| compound | space group | functional | result |
|---|---|---|---|
| Sn2HfS4Se2 | C2/m | HSE12s | me* 0.77 m_0 |
| MoNb4Ta2C7 | R-3m | optB88-vdW | density of states N(E) averaged over approximately EF ± 0.4 eV 0.405 states/eV per atom |